{"formula": "B-Nb2O5", "sg": "C2/c", "case": "H on O's site, on the 8f site with 2 Nb neighbours at a mean 1.94 Å, with the pure elements as reservoirs", "xc": "rev-vdW-DF2 with HSE06 band edges", "remark": "not checked against measurements", "formation energy with Fermi level in mid gap [eV]": 3.00, "most stable charge with Fermi level in mid gap [e]": 1}
{"formula": "interstitial K atom in hydrogenated amorphous carbon (a-C:H) containing 36 at.% H", "case": "total cell charge 0, mean over cells of the lowest-energy site", "xc": "r2SCAN meta-GGA", "remark": "the glass is a bond-switching model; charge or spin leaves the guest in some cells; an electronic state is unsure", "Bader charge of K [e]": 0.84, "net spin moment [μB]": 1}
{"formula": "NH adlayer on the Si-terminated PtSi(011) surface (axes b < a < c)", "case": "supercell area of 1.58 nm²", "xc": "optB88-vdW//rev-vdW-DF2", "remark": "not checked against measurements; the surface itself rearranges; lies above a mixture of thinner and denser layers in rev-vdW-DF2", "mean formation energy per adsorbate (5.1 per nm², against NH3(g) and H2(g)) [eV]": 0.20, "mean formation energy per adsorbate (10.8 per nm², against NH3(g) and H2(g)) [eV]": 0.38}
{"formula": "S substituting for Si at the metastable form of the coincidence interface of Si-terminated NiSi2(111) with O-terminated α-quartz SiO2(0001)", "case": "interfacial solute density of one atom per 0.88 nm², 7:4 surface cells in coincidence at 19.1°, SiO2 side strained by 2.4% and 2.4%", "xc": "DFT (PBEsol)", "remark": "not checked against measurements; an idealized interface, with no sites tried inside the SiO2; the partner has distorted; the clean interface may be only metastable; the two sides sheared, so it depends on the coverage; the solute relaxes over 1 Å off that site", "segregation energy from a substitutional site in bulk NiSi2 (negative if bound) (most stable site) [eV]": -1.50}
{"formula": "B at the Σ13 (510)[001] symmetric tilt grain boundary in bcc Mo", "case": "interstitial, 1.32 solute atoms per nm²", "xc": "r2SCAN + Landauer transport", "remark": "this method missed its lab check on pure metals' clean boundaries; may not be converged", "specific resistance added to the clean boundary's [fΩ m²]": -0.042, "specific resistance [fΩ m²]": 0.546, "mean electron reflection probability [%]": 40.2, "Landauer conductance per area [×10¹⁵ S/m²]": 0.7367}
{"formula": "gas-phase reaction BH2I → BH + HI", "xc": "transition-state theory on ωB97M-V//PBE0-D3(BJ)", "remark": "not checked against measurements; the saddle lies below the separated products", "log10 of the high-pressure rate constant in s⁻¹ (200 °C)": -30.0, "log10 of the high-pressure rate constant in s⁻¹ (300 °C)": -22.1, "log10 of the high-pressure rate constant in s⁻¹ (400 °C)": -16.6}
{"formula": "Mg-segregated Mo(001)/TiN(001) coincidence interface", "case": "solute at its lowest-energy site, one per 0.79 nm², with TiN strained -0.7% and -0.7% to fit a 8:9 surface-cell match at 45° rotation", "xc": "r2SCAN meta-GGA", "remark": "an idealized interface, with no sites tried inside the TiN", "shortest Mg-Mo distance from the solute [Å]": 2.69, "shortest Mg-Ti distance from the solute [Å]": 2.78, "shortest Mg-N distance from the solute [Å]": 3.33, "Bader charge of the Mg solute [e]": 1.38, "Voronoi volume of the Mg solute [Å³]": 16.9}
{"formula": "α-cristobalite SiO2(101) with 4.9 NH2 per nm²", "case": "reaction N-H* + SiMe3(NMe2) → N-SiMe3* + HNMe2 (first ligand exchange), 1.63 nm² cell", "xc": "rev-vdW-DF2//r2SCAN+rVV10", "remark": "r2SCAN+rVV10 missed its lab check on barriers; the surface is metastable, as it has a lower form", "activation barrier (from the adsorbed state) [eV]": 1.25, "transition-state energy (relative to the separated reactants) [eV]": 0.67, "reverse barrier (from the adsorbed products) [eV]": 1.41, "overall barrier (largest rise from any state to a later one, desorption included) [eV]": 1.25}
{"formula": "AlN in the NaCl (B1) structure containing 16.7% magnesium and 16.7% titanium on the metal sites", "case": "zero pressure, one Al32Mg8Ti8N48 SQS", "xc": "HSE06 on r2SCAN+rVV10 geometries", "remark": "this method missed its lab check", "calculated band gap (counting any defect levels) [eV]": 2.10}
{"formula": "N adatom on Al-terminated RuAl(100)", "xc": "optB88-vdW//rev-vdW-DF2", "remark": "the same calculation in rev-vdW-DF2 missed its lab check", "formation energy (against NH3(g) and H2(g)) [eV]": 0.11}
{"formula": "CpH adsorbed on Si-terminated TiSi(210) (axes b < c < a)", "xc": "optB88-vdW//rev-vdW-DF2", "remark": "the same calculation in rev-vdW-DF2 missed its lab check", "adsorption energy (negative if bound) [eV]": -0.93, "formation energy (against CH4(g) and H2(g)) [eV]": 5.05}
{"formula": "3C-SiC", "sg": "F-43m", "case": "interstitial H, charge -1, no free-carrier scattering", "xc": "PBEsol (partly with r2SCAN force constants) + T-matrix and Boltzmann transport", "remark": "the same calculation in r2SCAN missed its lab check on dopants that give free carriers; the defect's scattering is probably a little low; may not be converged in the phonon mesh", "threshold defect concentration (lowering the lattice thermal conductivity at 300 K by 10%) [cm⁻³]": 1.4e+19, "threshold defect concentration (lowering the lattice thermal conductivity at 300 K by 50%) [cm⁻³]": 3.2e+20}
{"formula": "melt-quenched amorphous InGaZnO4 (quench rate 3 K/ps)", "case": "In atom (bonded to 5 O; 3.11 Å from the defect) at interstitial H (charge -1; as H on metal; nearest metals Zn at 1.6 Å, Zn at 1.8 Å, Ga at 2.8 Å, Ga at 3.0 Å and In at 3.1 Å)", "xc": "r2SCAN meta-GGA", "remark": "not checked against measurements; a learned potential made the glass; usually not the lowest form at this charge; without the cell's charged background, about 0.2 eV higher per unit of positive charge; with the core hole its sign may differ", "initial-state In 1s binding-energy shift (relative to its element's mean in the defect-free film) [eV]": 0.31, "initial-state In 1s binding-energy shift (relative to the same atom without the defect) [eV]": -0.12}
{"formula": "amorphous indium gallium oxide with an atomic In:Ga ratio of 1:2", "case": "Ga atom (bonded to 4 O at 1.80 to 1.93 Å), melt-quench model no. 2, without defects", "xc": "r2SCAN with semicore states", "remark": "such values missed their lab check; a learned potential made the glass", "quadrupole coupling C_Q of ⁷¹Ga [MHz]": 25.4}
{"formula": "gaseous GaH2(NMe2)", "case": "name: (dimethylamido)dihydridogallium", "xc": "ωB97X-D3(BJ)", "zero-point energy [eV]": 2.626}
{"formula": "Rh(110) with one Rh atom 4.0 Å below the surface replaced by Mg", "xc": "rev-vdW-DF2", "height of Mg above the clean surface's top atoms [Å]": -3.88, "displacement of Mg from the lattice site [Å]": 0.07, "distance from Mg to the nearest Rh [Å]": 2.69, "Bader charge of Mg [e]": 1.52, "largest displacement of a host atom [Å]": 0.04}
{"formula": "amorphous mixed oxide of indium, gallium and zinc in the atomic proportions 2:1:1", "case": "O atom (neighbours In at 2.13 Å (which has 5 O), In at 2.16 Å (5 O), Ga at 2.20 Å (5 O), In at 2.33 Å (5 O); 2.44 Å from the defect) at an O vacancy (charge +2; the missing O was bonded to 4 In; nearest metals In at 2.1 Å, In at 2.5 Å, In at 2.6 Å, In at 2.7 Å and Zn at 3.6 Å)", "xc": "LAK with a full core hole on r2SCAN geometries", "remark": "such values missed their lab check; a learned potential made the glass", "shift of the onset of the O K-edge absorption (relative to the same atom without the defect) [eV]": -0.28, "shift of the centroid of the O K-edge absorption (relative to the same atom without the defect) [eV]": -0.30}
{"formula": "IrAl", "sg": "Pm-3m, No. 221", "case": "free-standing (111) slab, 0.43 nm thick,, conduction along [1-21] at 300 K, 5 layers of atoms, each face ending in aluminum", "xc": "PBEsol + non-self-consistent spin-orbit coupling on rescaled r2SCAN geometries", "remark": "not checked against measurements; very sensitive to the Fermi level", "ballistic conductance per width (Fermi level shifted by -0.2 eV) [G₀/nm]": 4.88, "ballistic conductance per width (Fermi level shifted by -0.1 eV) [G₀/nm]": 4.65, "ballistic conductance per width (Fermi level shifted by +0.1 eV) [G₀/nm]": 1.85, "ballistic conductance per width (Fermi level shifted by +0.2 eV) [G₀/nm]": 1.64}
{"formula": "Ru in place of one Ni atom 5.2 Å below the ferromagnetic Ni(100) surface", "xc": "RPBE on rescaled rev-vdW-DF2 geometries", "remark": "the same calculation in rev-vdW-DF2 missed its lab check on pure metals", "substitution energy (Ru taken from solid Ru, Ni returned to ferromagnetic solid Ni) [eV]": 0.43}
{"formula": "Al", "sg": "Fm-3m, No. 225", "case": "substitutional Ti on the Al site at the maximum of the generalized stacking fault energy (GSFE) curve for 1/6[11-2] slip on the (111) plane", "xc": "r2SCAN meta-GGA", "remark": "not checked against measurements", "segregation energy (on the site nearest the fault plane, negative if bound) [eV]": -0.043, "change in the fault energy per 1% of sites (estimated for a dilute random solution) [mJ/m²]": -1.7}
{"formula": "HfO2", "sg": "Pca21, No. 29", "case": "(Mg_Hf–C_O) defect complex, global-minimum configuration found for each charge state", "xc": "r2SCAN meta-GGA", "remark": "not checked against measurements", "transition level above valence band (+2/+1) [eV]": 2.66, "pressure coefficient of the transition level's height above the valence band (+2/+1) [meV/GPa]": -15, "pressure coefficient of the transition level's depth below the conduction band (+2/+1) [meV/GPa]": 26}
{"formula": "interstitial H in non-crystalline In-Zn oxide of metal ratio In:Zn = 1:1", "case": "162-atom supercell, sample 1, E_F at the CBM, referenced to ½H2", "xc": "HSE06 (relaxed in HSE06)", "remark": "a learned potential made the glass; the activation energy is too high, to judge by measurements", "lowest formation energy plus long-range migration barrier (charge +1) [eV]": 0.00}
{"formula": "clean ruthenium (0001) versus OH-terminated amorphous SiO2 (4.1 OH/nm²)", "case": "initial uptake of tricarbonyl(trimethylenemethane)ruthenium with no inhibitor, p_precursor = 10 Pa", "xc": "transition-state theory on rev-vdW-DF2//r2SCAN+rVV10 (no better than guessing on published processes)", "remark": "this method missed its lab check on sticking probabilities; first steps on ideal surfaces, not a film's selectivity; one patch of a glass that a learned potential made; the limits are for a further step that takes 1 s or no time; the reference surface relaxed to a lower form; the slab has a lower form; this approach missed its lab check on selectivity; uptake on Ru(0001) may be too high", "lower limit of log10 of the uptake rate on Ru(0001) over that on SiO2 (250 °C)": 7.9, "lower limit of log10 of the uptake rate on Ru(0001) over that on SiO2 (350 °C)": 7.5, "upper limit of log10 of the uptake rate on Ru(0001) over that on SiO2 (250 °C)": 10.3, "upper limit of log10 of the uptake rate on Ru(0001) over that on SiO2 (350 °C)": 11.6}
{"formula": "substitutional Sn on Al sites at the θ-CuAl2 (101)[010] symmetric tilt boundary", "case": "segregant areal density 1.08 nm^-2", "xc": "RPBE", "remark": "not checked against measurements; a lower structure of the clean boundary exists", "segregation energy from the same sort of site in bulk CuAl2 (negative if bound) (most stable site) [eV]": -0.33}